Within r2SCAN, the (100) surface of CrSnO4 (space group I-4m2) (7.6 Å film) is found to have a maximum site-projected spin moment of 1.790 μB.
Within PBEsol+SOC, a sheet of TiCrCl6 is found to have a maximum site-projected spin moment of 2.992 μB and a maximum absolute site-resolved orbital moment m_orb of 0.021 μB.
CoOsBaO₆ (space group P312, No. 149) was studied in vdW-DF2, where its maximum site-projected spin moment equals 0.623 μB.
Within TM, a nanosheet of VZrTe₄ (space group P2/m, No. 10) (1L nanosheet) is found to have a maximum site-projected spin moment of 1.502 μB.